DFT results

Q: What does r²SCAN+rVV10 give for alpha-Hg3K2Ge2S8?
A: The bulk over shear modulus is 1.89, the longitudinal sound speed is 2.93 km/s, the transverse sound speed is 1.63 km/s, the mean sound speed is 1.81 km/s, the Debye temperature is 184 K and the minimum lattice thermal conductivity is 0.40 W/(m K).